- h-BN [P63/mmc], C on B's site next to C on N's site, at the measured lattice, charge -1, spin 1/2, about C2v symmetry, nucleus: B with 3 N at 1.44 to 1.45 Å, 2.49 Å from the atom with the most spin, mean of 2 alike: PBEsol on HSE06 geometries isotropic component of the boron-11 hyperfine interaction 2.03 MHz, b(¹¹B) (A∥ = a + 2b) 2.18 MHz, ¹¹B quadrupolar coupling constant C<sub>Q</sub> 3.17 MHz, site spin magnetisation (Voronoi-cell integration) 0.033 electrons
- vacant oxygen site near the boundary between amorphous Al<sub>2</sub>O<sub>3</sub> and the (-201) face of β-phase Ga<sub>2</sub>O<sub>3</sub>, 3.1 Å into the amorphous Al2O3 from interface 1, at a site bonded to 3 Al: HSE06 (remark: one site in one model; one charge is only metastable; a lower structure may be missing; this method missed its lab check) (+2/0) charge transition level above the VBM of amorphous Al<sub>2</sub>O<sub>3</sub> 4.05 eV, (+2/0) charge transition level below the CBM of amorphous Al<sub>2</sub>O<sub>3</sub> 1.38 eV
- monoclinic HfO2(001) on amorphous SiO2, O atom (bonded to 4 Hf at 2.08 to 2.20 Å; 2.7 Å from the defect's centre; 5.2 Å into the monoclinic HfO2 from the interface) at an O vacancy (charge -2; 5.9 Å into the monoclinic HfO2 from the interface) in a stack: PBEsol ΔSCF on HSE06 geometries (remark: atoms' shifts narrowly missed their lab check; one small model of the interface) O 1s core-level shift (CLS) referenced to the mean binding energy within the m-HfO<sub>2</sub> in the absence of the defect -0.16 eV, initial-state binding-energy shift ΔE<sub>init</sub> of O 1s w.r.t. the interior average of pristine monoclinic-phase HfO<sub>2</sub> -0.02 eV, final-state (screening) contribution to the O 1s binding-energy shift with respect to the mean peak position inside the monoclinic HfO<sub>2</sub> without the defect -0.14 eV
- Ti(CH<sub>2</sub>)(CH<sub>3</sub>)(ads) → Ti(CH<sub>3</sub>)(ads) + CH<sub>2</sub>(ads) on mixed-terminated (Si/Ti) Ti<sub>5</sub>Si<sub>3</sub>(0001): harmonic transition-state theory on optB88-vdW//rev-vdW-DF2 (remark: the same calculation in rev-vdW-DF2 missed its lab check on barriers; the program warned about an electronic state) log10 of the forward rate constant in s⁻¹ at 200 °C 12.3, log10 of the forward rate constant in s⁻¹ at 300 °C 12.4, log10 of the forward rate constant in s⁻¹ at 400 °C 12.5, log10 of the reverse rate constant in s⁻¹ at 300 °C, per site at unit coverages 9.5
- amorphous In-Ga-Zn oxide (In:Ga:Zn = 5:1:3), Zn atom (bonded to 4 O; 3.39 Å from the defect) at an O vacancy holding one H (charge -1; as H on metal; the missing O was bonded to 1 In, 1 Ga and 1 Zn; nearest metals Zn at 1.5 Å, In at 2.1 Å, Ga at 2.5 Å, Zn at 3.3 Å and Zn at 3.4 Å): HSE06 on r2SCAN geometries (remark: such values missed their lab check; a learned potential made the glass; it may ionize in a larger cell; metals trap two of the electrons, and in HSE06 such forms are almost never as stable as charge +1; the sign means little, as η is near 1) ⁶⁷Zn C_Q -21.4 MHz
- reaction CoCl<sub>2</sub>* + Si* → CoCl* + SiCl* on Si-terminated CoSi<sub>2</sub>(111) precovered with 16.1 Si per nm², 1.12 nm² cell: harmonic transition-state theory on rev-vdW-DF2 (remark: this method missed its lab check on clean surfaces' barriers; it may split as it lands; the barrier may be too low, as DFT didn't follow the whole path; DFT didn't follow the whole path) log₁₀(k<sub>1</sub>/s⁻¹), forward step, per site with θ = 1 for each adsorbed reactant, T = 200 °C 9.8, log₁₀(k<sub>1</sub>/s⁻¹), forward step, per site with θ = 1 for each adsorbed reactant, T = 300 °C 10.3, log₁₀(k<sub>1</sub>/s⁻¹), forward step, per site with θ = 1 for each adsorbed reactant, T = 400 °C 10.7
- bare Cu(110) surface, ordered monolayer of the amine C4H11N (R-NH2 → RNH2*, R = butyl), 4.46 molecules per nm², 2 per cell: rev-vdW-DF2 (remark: this kind of calculation missed its lab check; such tilts were far too large) average chain tilt angle with respect to the surface normal 32 degrees
- Rh in place of one Ru atom 3.0 Å below the Ru(10-10) surface: rev-vdW-DF2 Rh height above the topmost atoms of the clean surface -3.01 angstrom, off-site displacement of Rh 0.01 angstrom, closest rhodium–ruthenium contact distance 2.66 angstrom, net charge on rhodium (Bader partitioning) -0.18 e, maximal displacement magnitude among host atoms 0.01 angstrom
- argutite (germania), copper replacing germanium, net spin 2 μB at charge -1 and 1 μB at charge -2: DD-r2SCAN + one-dimensional multiphonon theory with HSE06 coupling (remark: from an extrapolated curve; such values missed their lab check badly, and real capture can be far faster) direct multiphonon-emission cross section for conduction-band electron capture at 300 K, q = -1 2.9e-19 cm²
- an extra Ni atom in amorphous sp²-bonded BN, Fermi level at mid-gap: DD-PBE0 on r2SCAN geometries (remark: not checked against measurements; the glass is a bond-switching model) charge state with the lowest formation energy 1 e
- ZB AlN containing 12.5% strontium and 12.5% zirconium (cation basis), stress-free, one quasi-random Al36Sr6Zr6N48 cell: r2SCAN+rVV10 effective coordination number of Al 3.9, average bond length of Al 1.915 angstrom, effective coordination number of Zr 3.9, average bond length of Zr 2.066 angstrom, effective coordination number of Sr 4.0, average bond length of Sr 2.390 angstrom
- CH<sub>3</sub>CHCH<sub>3</sub>* → CH<sub>3</sub>CHCH<sub>2</sub>* + H* on Al/Cu-terminated θ-CuAl<sub>2</sub>(101): optB88-vdW//rev-vdW-DF2 (remark: not checked against measurements) reaction energy relative to isolated adsorbed species, without coadsorbate interactions 0.64 eV
- amorphous In-Ga oxide (In:Ga = 1:5), O atom (neighbours Ga at 1.82 Å (which has 5 O), In at 2.07 Å (5 O), In at 2.08 Å (6 O)), defect-free, quenched sample 5, 1 eV broadening, energy scale calibrated to ZnO's measured peak: r2SCAN with half a core hole (remark: not checked against measurements; a learned potential made the glass) O K-edge XANES peak height (absolute cross section, peak 1 of 4) 0.95 Mb, σ<sub>peak</sub> (O K-edge, 2nd of 4 peaks) 0.99 Mb, O K-edge XANES intensity at the top of peak 3 of 4 (as a cross section) 0.93 Mb, absolute height of the 4th of 4 oxygen K-edge XAS peaks 0.44 Mb
- amorphous indium-gallium oxide (1:2 In:Ga), In atom (bonded to 5 O; 3.56 Å from the defect) at interstitial H (charge +1; as a hydroxyl; nearest metals Ga at 2.5 Å, Ga at 2.6 Å, Ga at 2.8 Å, Ga at 2.9 Å and In at 3.1 Å): HSE06 on r2SCAN geometries (remark: such values missed their lab check, which had only other elements; a learned potential made the glass; includes a lasting rearrangement of the glass) ¹¹⁵In C_Q 225 MHz
- H<sub>3</sub>PO<sub>4</sub>-induced splitting of Si(OH)<sub>2</sub>F-OSi(OH)<sub>3</sub> (SiO<sub>2</sub> model cluster) at its Si–O bond with H<sub>3</sub>O⁺ as co-reactant under aqueous conditions, 3 further explicit waters, etchant at 1 mol/L, its parts already together, associative path: LC-ωPBE-D3(BJ)/SMD//B3LYP-D4 (remark: this method missed its lab check) complexation free energy at 25 °C (reactant complex minus separated reactants) 10.9 kJ mol⁻¹, Gibbs energy of activation Δ‡G for TS1 measured from the isolated reactants (formation of the Si-O bond, 25 °C) 53.8 kJ mol⁻¹, relative free energy ΔG of the adduct IM1 at 25 °C (separated reactants taken as zero) 35.4 kJ mol⁻¹, TS2 free energy referenced to the free reactants (H-transfer step, T = 25 °C) 60.1 kJ mol⁻¹, ΔG of the second intermediate vs. separated reactants (adduct, 25 °C) 53.6 kJ mol⁻¹, Gibbs free energy of TS3 (Si-O bond cleavage) relative to the separated reactants at 25 °C 55.7 kJ mol⁻¹
- dimerized Si(100) slab (2×1 reconstruction, one terminal H per dimer atom), band of the skeletal bend at CH bonded to two C and Ru (mixed with the antisymmetric Ru-C stretch of CH bonded to two C and Ru; the lower in wavenumber of 2 such; one mode per cell) at the reacting site after the step Si-H* + Ru(EtCp)(dmpd) → Si-Ru(EtCp)* + Hdmpd (dmpd = 2,4-dimethylpentadienyl), 1.2 nm² cell: r2SCAN+rVV10 (remark: not checked against measurements; the product may have lower forms) I<sub>IR</sub> per cell (E ⊥ surface) 0.7 km/mol
- adsorbed SiH<sub>2</sub>Cl on tetragonal MoSi<sub>2</sub>(112) (Si termination, 16.9 F/nm² preadsorbed), 1.24 nm² cell: r2SCAN+rVV10//rev-vdW-DF2 (remark: the same calculation in rev-vdW-DF2 missed its lab check on clean surfaces; the surface itself rearranges; the layer rearranges into a higher form than its reference, and a lower one may exist; the layer has a lower arrangement that the search missed; may include a further rebuilding of the surface) formation energy taking SiH<sub>4</sub>(g), HCl(g) and H<sub>2</sub>(g) as reference states -0.10 eV
- alpha-Al2O3 [R-3c], C on O's site next to Si on Al's site, charge +1, spin 1, about C1 symmetry, nucleus: Al with 5 O at 1.81 to 1.99 Å and 1 C at 2.18 Å, 2.18 Å from the atom with the most spin: PBEsol on HSE06 geometries (remark: the isotropic part lacks core polarization) ²⁷Al isotropic hyperfine coupling constant 31.8 MHz, axial part b of the aluminum-27 hyperfine interaction (A∥ = A<sub>iso</sub> + 2b) 5.96 MHz
- monoclinic zirconium dioxide, strontium replacing zirconium, net spin 1 μB at charge +1 and 0 μB at charge 0: HISS + one-dimensional multiphonon theory with HSE06 coupling (remark: the same atoms are lower as another defect; the host also self-traps holes; near or past the s-wave limit, so it only shows fast capture; such values missed their lab check badly, and real capture can be far faster) direct NMP hole capture cross section, 300 K, charge state 0 1.9e-14 cm²
- an O vacancy near the interface of amorphous HfO2 on amorphous Al2O3, 0.9 Å into the amorphous HfO2 from interface 1, at a site bonded to 1 Al + 2 Hf, Fermi level at the VBM of amorphous HfO2, against O2 molecules: HISS (remark: one site in one model; the defect moves or rebonds away from this site; not converged with the cell's size; a lower structure may be missing; not checked against measurements) E<sub>f</sub> (q = +2) -2.63 eV
- α-quartz SiO2 [P3221], B on Si's site next to Zr on Si's site, in its lowest form at each charge: HSE06 (remark: not checked against measurements) relaxation volume ΔV<sub>rel</sub> of the -1 charge state, Fermi energy at the valence band edge 9.1 Å^3, Ω<sub>rel</sub> for q = -1 with E<sub>F</sub> at the conduction-band minimum -7.7 Å^3, formation energy shift per percent of tensile biaxial (001) strain, q = -1, at E<sub>F</sub> = E<sub>V</sub> -45 meV/%, strain derivative of the defect formation energy for uniaxial stress along [100] (tensile strain positive), charge state -1, E<sub>F</sub> at the VBM, minimum over defect orientations -62 meV/%, formation energy change per unit tensile strain under [100] uniaxial stress, highest value over orientations, q = -1, E<sub>F</sub> at the valence band maximum 38 meV/%
- CH2OH adsorbed on Mo(321) precovered with 3.6 N(CH3)2 per nm², 1.11 nm² cell: optB88-vdW//rev-vdW-DF2 (remark: the same calculation in rev-vdW-DF2 missed its lab check on clean surfaces) formation energy taking CH<sub>4</sub>(g), H<sub>2</sub>O(g) and H<sub>2</sub>(g) as reference states 1.42 eV, adsorption energy relative to that on the clean surface (positive = destabilized) 1.14 eV
- single N atom inserted into amorphous TaC, in one cell, at the most stable site, with nearby atoms Ta 1.92, Ta 2.05, Ta 2.06 Å away, without zero-point energy: r2SCAN (remark: not checked against measurements; a site's energy may be too low, if the glass itself settled; a most stable site has a host atom moved to another place, and a lower one may have been missed; a learned potential made the glass) absorption energy per atom at the most stable site relative to N<sub>2</sub> gas -1.90 eV
- reaction of Si(CH<sub>3</sub>)<sub>3</sub>(NHSiF<sub>3</sub>) with H<sub>2</sub>O in water to give Si(CH<sub>3</sub>)<sub>3</sub>(NH<sub>2</sub>) and SiF<sub>3</sub>(OH), undissociated molecules at 1 mol/L in pure water, no explicit solvent: DLPNO-CCSD(T)/CBS//B3LYP-D4 plus ωB97M-V/SMD solvation (remark: checked against only a few measurements) reaction free energy at 25 °C -21.3 kJ mol⁻¹
- amorphous gallium-zinc oxide (1:2 Ga:Zn), Zn atom (bonded to 3 O; to 4 O without the defect; 2.28 Å from the defect) at an O vacancy holding two H (charge 0; as two H on metals; the missing O was bonded to 4 Zn; nearest metals Zn at 1.6 Å, Zn at 1.8 Å, Zn at 2.3 Å, Zn at 2.6 Å and Zn at 3.4 Å): r2SCAN (remark: such values missed their lab check; a learned potential made the glass) ⁶⁷Zn C_Q 45.4 MHz, electric field gradient asymmetry parameter 0.62
- gaseous GaBr3(NHMe2), name: tribromo(dimethylamine)gallium: CCSD(T)//ωB97X-D3(BJ) (remark: not checked against measurements) vertical IP 10.04 eV, IE_ad 9.39 eV, adiabatic EA 0.78 eV, vertical detachment energy of the anion 2.37 eV
- hexagonal gallium nitride (GaN) [No. 186], Fe_Ga at an a-type edge threading dislocation, Burgers vector 1/3⟨11-20⟩, line along [0001], glide plane (1-100), core structure: 8 ring, one defect per 10.4 Å of line: dielectric-dependent r2SCAN hybrid on r2SCAN geometries (remark: the same calculation in r2SCAN missed its lab check in Si) segregation energy to the dislocation for charge state 0, sign chosen so that positive means attraction 0.38 eV
- vacant oxygen site near the boundary between amorphous SiO<sub>2</sub> and the (-201) face of β-phase Ga<sub>2</sub>O<sub>3</sub>, 0.9 Å into the β-Ga2O3 from interface 2, at a site bonded to 3 Ga: HSE06 (remark: one site in one model) net spin magnetic moment in charge state +2 0.00 μB, shortest distance between Ga atoms on opposite sides of the vacancy, charge state +2 3.41 angstrom
- bixbyite indium(III) oxide, titanium–zinc complex (Ti<sub>In</sub>–Zn<sub>In</sub>), charge +1, spin 1/2, on the In site with 6 O at a mean 2.19 Å and the In site with 6 O at a mean 2.19 Å, about C1 symmetry, nucleus: In with 6 O at 2.15 to 2.19 Å, 2.16 Å from the atom with the most spin: DD-PBE0 on HSE06 geometries (remark: a lower, rearranged state exists; the isotropic part lacks core polarization) ¹¹⁵In isotropic hyperfine constant -118 MHz, b(¹¹⁵In) (A∥ = a + 2b) -3.29 MHz
- hexagonal niobium disilicide (NbSi<sub>2</sub>) [No. 180], copper replacing niobium, rich limits set by the pure elements or spontaneous vacancies, ignoring other compounds: PBEsol on r2SCAN geometries (remark: not checked against measurements) defect formation energy of dissolved Cu, Nb-rich chemical potentials, bulk Cu reference 3.29 eV, defect formation energy of dissolved Cu, Si-rich chemical potentials, bulk Cu reference 1.31 eV
- Hf(CH<sub>3</sub>O)(CH<sub>3</sub>)* → Hf(CH<sub>3</sub>)* + CH<sub>3</sub>O* on the Si-terminated HfSi(210) surface (b < c < a): RPBE//rev-vdW-DF2 E<sub>TS</sub> − E<sub>IS</sub>, with the adsorbed reactant as initial state 1.46 eV
- Ge(100)-(2×1), with one H on each dimer atom, O atom (in HO3; bonded to H and O) of reacted O3 (turned into HO3 (with H from the slab, on Ge)), coverage 0.78 per nm²: HSE06 ΔSCF on r2SCAN+rVV10 geometries (remark: not checked against measurements; other products may be lower; less sure, as electrons probably drifted into a level that the hole pulls down) O 1s BE shift (reference: O attached to O in O<sub>3</sub> vapor) -3.99 eV